Calculated properties

Compound; Space group; Method; Result
HgBeS2; Cm; r2SCAN; "elastic constant (C44) 39.6 GPa; elastic constant (C55) 33.2 GPa; elastic constant (C66) 23.6 GPa; elastic constant (C15) 0.5 GPa; elastic constant (C25) 5.9 GPa; elastic constant (C35) -12.0 GPa"
Cu2ZrF8; #23; r2SCAN and HSE06; "elastic constant (C11) 21.9 GPa; elastic constant (C12) 19.0 GPa; elastic constant (C13) 45.7 GPa; elastic constant (C22) 75.3 GPa; elastic constant (C23) 52.5 GPa; elastic constant (C33) 199 GPa"
LaZrF7; #4; r2SCAN; "elastic constant (C11) 80.0 GPa; elastic constant (C12) 49.2 GPa; elastic constant (C13) 25.3 GPa; elastic constant (C22) 51.1 GPa; elastic constant (C23) 15.7 GPa; elastic constant (C33) 110 GPa"
CaFe2Si4O12; C2; r2SCAN+U and HSE06; elastic constant (C46) 2.6 GPa
La3InS6; #36; r2SCAN+rVV10 and r2SCAN; "elastic constant (C44) 21.7 GPa; elastic constant (C55) 19.2 GPa; elastic constant (C66) 20.1 GPa"
cobalt phosphosulfide (CoPS); #29; r2SCAN; "elastic constant (C44) 117 GPa; elastic constant (C55) 116 GPa; elastic constant (C66) 118 GPa"
Na2MnGeO4; #7; r2SCAN+U and HSE06; "elastic constant (C11) 98.7 GPa; elastic constant (C12) 46.4 GPa; elastic constant (C13) 59.1 GPa; elastic constant (C22) 109 GPa; elastic constant (C23) 70.6 GPa; elastic constant (C33) 107 GPa"
Mg2FeNbO6; #146; r2SCAN+U and HSE06; "elastic constant (C11) 311 GPa; elastic constant (C12) 130 GPa; elastic constant (C13) 99.2 GPa; elastic constant (C33) 274 GPa; elastic constant (C44) 75.3 GPa; elastic constant (C14) 17.2 GPa"
Ba2ScAlSe5; Cmc21; r2SCAN+rVV10 and r2SCAN; "elastic constant (C11) 93.9 GPa; elastic constant (C12) 25.5 GPa; elastic constant (C13) 31.9 GPa; elastic constant (C22) 56.4 GPa; elastic constant (C23) 33.9 GPa; elastic constant (C33) 60.3 GPa"
Ba5Sc6O14; Cmc21; r2SCAN; "elastic constant (C11) 97.4 GPa; elastic constant (C12) 46.6 GPa; elastic constant (C13) 49.1 GPa; elastic constant (C22) 97.9 GPa; elastic constant (C23) 42.3 GPa; elastic constant (C33) 105 GPa"
Zn2SnSe4; #82; r2SCAN+rVV10 and r2SCAN; elastic constant (C16) -0.4 GPa
Ba4OCl6; P63mc; r2SCAN+rVV10 and r2SCAN; "elastic constant (C11) 59.9 GPa; elastic constant (C12) 32.0 GPa; elastic constant (C13) 25.5 GPa; elastic constant (C33) 40.0 GPa; elastic constant (C44) 13.0 GPa"
niobium oxide diiodide (NbOI2); #5; r2SCAN+rVV10 and r2SCAN; elastic constant (C46) -2.4 GPa
TeOF2; #4; r2SCAN+rVV10 and r2SCAN; "elastic constant (C11) 47.0 GPa; elastic constant (C12) 22.3 GPa; elastic constant (C13) 19.9 GPa; elastic constant (C22) 37.7 GPa; elastic constant (C23) 21.6 GPa; elastic constant (C33) 54.9 GPa"
BaTmFe4O7; #4; r2SCAN+U and HSE06; "elastic constant (C11) 157 GPa; elastic constant (C12) 111 GPa; elastic constant (C13) 79.0 GPa; elastic constant (C22) 185 GPa; elastic constant (C23) 105 GPa; elastic constant (C33) 172 GPa"
ZnO; F-43m; r2SCAN; "elastic constant (C11) 177 GPa; elastic constant (C12) 138 GPa; elastic constant (C44) 66.9 GPa"
Ag2MgSiS4; #82; r2SCAN; elastic constant (C16) 0.4 GPa
MgInAlO4; P4122; r2SCAN; "elastic constant (C11) 316 GPa; elastic constant (C12) 82.4 GPa; elastic constant (C13) 157 GPa; elastic constant (C33) 221 GPa; elastic constant (C44) 120 GPa; elastic constant (C66) 41.3 GPa"
potassium monophosphide (KP); #19; r2SCAN+rVV10 and r2SCAN; "elastic constant (C11) 52.6 GPa; elastic constant (C12) 14.1 GPa; elastic constant (C13) 16.1 GPa; elastic constant (C22) 38.8 GPa; elastic constant (C23) 11.2 GPa; elastic constant (C33) 38.0 GPa"
Mg3Al2Se6; #146; r2SCAN+rVV10 and r2SCAN; "elastic constant (C11) 56.5 GPa; elastic constant (C12) 24.7 GPa; elastic constant (C13) 25.1 GPa; elastic constant (C33) 78.6 GPa; elastic constant (C44) 15.9 GPa; elastic constant (C14) -0.2 GPa"
cadmium germanium nitride (CdGeN2); #33; r2SCAN; "elastic constant (C44) 76.7 GPa; elastic constant (C55) 57.8 GPa; elastic constant (C66) 83.8 GPa"
orthorhombic MgGeN2; Pna21; r2SCAN; "elastic constant (C44) 99.3 GPa; elastic constant (C55) 77.6 GPa; elastic constant (C66) 106 GPa"
AgZn2BO4; #121; r2SCAN; "elastic constant (C11) 248 GPa; elastic constant (C12) 160 GPa; elastic constant (C13) 142 GPa; elastic constant (C33) 165 GPa; elastic constant (C44) 59.2 GPa; elastic constant (C66) 67.5 GPa"
MgCr2SnSe6; R3; r2SCAN and HSE06; elastic constant (C15) -1.0 GPa
SrInAsO; #186; r2SCAN; "elastic constant (C11) 114 GPa; elastic constant (C12) 44.8 GPa; elastic constant (C13) 33.9 GPa; elastic constant (C33) 77.2 GPa; elastic constant (C44) 29.0 GPa"
SbP5; #8; r2SCAN+rVV10 and r2SCAN; "elastic constant (C11) 43.5 GPa; elastic constant (C12) 34.4 GPa; elastic constant (C13) 4.7 GPa; elastic constant (C22) 158 GPa; elastic constant (C23) 9.2 GPa; elastic constant (C33) 15.2 GPa"
GeAsP; C2; r2SCAN+rVV10 and r2SCAN; elastic constant (C46) -11.9 GPa
Bi6ZrO8(PO4)2; #5; r2SCAN; "elastic constant (C11) 87.5 GPa; elastic constant (C12) 27.6 GPa; elastic constant (C13) 47.0 GPa; elastic constant (C22) 156 GPa; elastic constant (C23) 32.2 GPa; elastic constant (C33) 131 GPa"
ZnMnSe2; #156; r2SCAN and PBEsol+U; "elastic constant (C11) 84.4 GPa; elastic constant (C12) 43.2 GPa; elastic constant (C13) 40.3 GPa; elastic constant (C33) 107 GPa; elastic constant (C44) 17.1 GPa; elastic constant (C14) -0.2 GPa"
zinc-blende aluminum phosphide; #216; r2SCAN; "elastic constant (C11) 137 GPa; elastic constant (C12) 67.3 GPa; elastic constant (C44) 67.0 GPa"
nickel tantalate (NiTa2O6); #150; r2SCAN+U and HSE06; "elastic constant (C11) 346 GPa; elastic constant (C12) 150 GPa; elastic constant (C13) 173 GPa; elastic constant (C33) 354 GPa; elastic constant (C44) 136 GPa; elastic constant (C14) -0.1 GPa"
Ag2Al2Se3S; C2; r2SCAN; "elastic constant (C11) 86.4 GPa; elastic constant (C12) 54.4 GPa; elastic constant (C13) 43.2 GPa; elastic constant (C22) 83.0 GPa; elastic constant (C23) 49.9 GPa; elastic constant (C33) 68.2 GPa"